First-principles data

| formula | space group | case | method | remark | electron effective mass m* [mₑ] |
|---|---|---|---|---|---|
| rhombohedral CS14 | R-3m | at 0.5 GPa | rVV10 | - | 0.48 |
| CsRbAg6Te4 | C2/m | +0.8% uniaxial strain along [001] | r2SCAN | - | 0.70 |
| orthorhombic TaBiBa2O6 | Pmm2 | -3% uniaxial strain along [010] | PBEsol | doubtful | 1.22 |
| orthorhombic AlYBaO4 | Imma | on the lattice of BaScAlO4 | r2SCAN | - | 0.65 |
| hexagonal PuCsCO5 | P6_3/mmc | - | PBEsol | - | 4.70 |
| monoclinic C6H5NO3 | P2_1/m | at 4 GPa | HSE06+D3 | - | 1.62 |
| trigonal ScNiTlF6 | P312 | - | r2SCAN | - | 4.68 |
| rhombohedral CB4Cl6O | R3m | at 1 GPa | r2SCAN+D3(BJ) | - | 2.88 |